Computed values

- tetragonal In4PSb3 [I-42m, no. 121]: CAM-B3LYP calculated lowest direct bandgap 2.396 eV
- trigonal AlB5N6 [P3m1, no. 156], under biaxial strain of -3.6% in the (10-10) plane, other dimensions fixed: vdW-DF-C09 calculated lowest direct bandgap 4.700 eV
- tetragonal Ag2CuPTe4 [I-4, no. 82]: N12-SX calculated lowest direct bandgap 0.522 eV
- monoclinic GaAlBP3 [Cm, no. 8]: HSE06 calculated lowest direct bandgap 1.913 eV, harmonic average of the effective mass of holes over crystal directions 0.294 m0
- triclinic C6H6Al2F2O4 [P-1, no. 2]: rVV10 calculated lowest direct bandgap 3.502 eV
- monoclinic Mg2HgZnS4 [Cm, no. 8], -1.5% (010) biaxial strain: DD-RSH-CAM calculated lowest direct bandgap 3.072 eV, median energy of optical excitations 8.041 eV
- phenanthrene (C14H10): optB88-vdW calculated lowest direct bandgap 2.527 eV
- rhombohedral InAl3BP5 [R3m, no. 160]: B3LYP calculated lowest direct bandgap 1.524 eV, median energy of optical excitations 6.147 eV